First-principles data

FeNi2Ge in P4/mmm, +2% biaxial strain in the (001) plane, other dimensions held; LDA (VWN) (remark: not the ground state); magnetic moment 0.58 μ_B/atom
Na3OI in Pm-3m, no. 221; PBE (remark: without LO-TO splitting); highest Γ-point phonon frequency 293 cm-1
Sn2PbSi in P3m1, no. 156; LAK (remark: doubtful: it includes the strain energy of another functional's geometry); formation energy from the elements 0.25 eV/atom
NbTiReWS8 in Pmm2, no. 25; r2SCAN+D3(BJ); average DOS within approximately ±0.4 eV of the Fermi level 0.438 states/eV per atom